Task: estimate the r2SCAN ΔSCF result for Si at a substitutional site paired with Sb at a substitutional site in germanium-I (at the measured lattice, charge +1, atom: Sb with 1 Si at 2.58 Å and 3 Ge at 2.63 Å, part of the defect) (remark: such values missed their lab check, which had only other elements; one k-point can split like atoms by about 0.3 eV).
Answer: ΔE_B(Sb 3d) relative to Sb_Ge (q = +1) 0.04 eV, Sb 3d BE shift due to initial-state effects, relative to the Sb-on-Ge defect at q = +1 0.02 eV and final-state relaxation contribution to the Sb 3d BE shift (reference: Sb on the Ge sublattice at charge +1) 0.02 eV

Task: estimate the HSE06 ΔSCF on r2SCAN geometries result for Sb at the Si position paired with B at the Si position in zinc-blende SiGe (an ordered alloy, charge 0, atom: Sb with 4 Ge at 2.61 to 2.64 Å, part of the defect) (remark: such values missed their lab check, which had only other elements; one k-point can split like atoms by about 0.3 eV).
Answer: ΔE_B(Sb 3d) relative to Sb_Si (q = +1) -0.33 eV